First-principles data

## Li2In3SbO8 [P4332]
the study of doping limits (r²SCAN, against HSE06's band edges) results
p-type doping limit above the VBM: 1.90 eV
CBM energy minus n-type Fermi-level pinning energy: -0.16 eV

## Al$_{4}$C$_{2}$SSe [Pc]
the study of doping limits (r²SCAN, against HSE06's band edges) results
p-type doping limit above the VBM: 1.00 eV
CBM energy minus n-type Fermi-level pinning energy: 0.19 eV

## MgGa2GeN4 [Pmn21]
the study of doping limits (r²SCAN+rVV10, against HSE06's band edges) results
p-type doping limit above the VBM: 1.59 eV
CBM energy minus n-type Fermi-level pinning energy: 0.91 eV

## BeSiP2 [I-42d]
the study of doping limits (r²SCAN, against HSE06's band edges) results
p-type doping limit above the VBM: 0.00 eV
CBM energy minus n-type Fermi-level pinning energy: -0.364 eV

## Si2S [Cmcm]
the study of doping limits (r²SCAN+rVV10, against HSE06's band edges) results
p-type doping limit above the VBM: -0.69 eV
CBM energy minus n-type Fermi-level pinning energy: -1.18 eV

## LiNbO3-type ZnTiO3 [R3c]
the study of doping limits (r²SCAN, against HSE06's band edges) results
p-type doping limit above the VBM: 2.05 eV
CBM energy minus n-type Fermi-level pinning energy: 0.91 eV

## CuSe$_{2}$Y [P2$_{1}$/c]
the study of doping limits (r²SCAN, against HSE06's band edges) results
p-type doping limit above the VBM: -0.07 eV
CBM energy minus n-type Fermi-level pinning energy: 1.01 eV
doping limit (lesser of n-type and p-type): -0.07 eV

## LiInO2 [R-3m]
the study of doping limits (r²SCAN+rVV10, against HSE06's band edges) results
p-type doping limit above the VBM: 1.76 eV

## ordered CdTe$_{0.2}$Se$_{0.8}$ [I$\bar{4}$]
the study of doping limits (r²SCAN+rVV10, against HSE06's band edges) results
p-type doping limit above the VBM: -0.04 eV
CBM energy minus n-type Fermi-level pinning energy: -0.77 eV

## O$_{15}$Pb$_{5}$Ti$_{3}$Zr$_{2}$ [Cmm2]
the study of doping limits (r²SCAN, against HSE06's band edges) results
p-type doping limit above the VBM: 0.54 eV
CBM energy minus n-type Fermi-level pinning energy: 1.00 eV

## ordered Cd$_{0.25}$Zn$_{0.75}$S [I$\bar{4}$2m]
the study of doping limits (r²SCAN, against HSE06's band edges) results
p-type doping limit above the VBM: -0.20 eV
CBM energy minus n-type Fermi-level pinning energy: -0.087 eV

## Ca2ZnP2 [Cmc21]
the study of doping limits (r²SCAN+rVV10, against HSE06's band edges) results
p-type doping limit above the VBM: -0.10 eV
CBM energy minus n-type Fermi-level pinning energy: 0.091 eV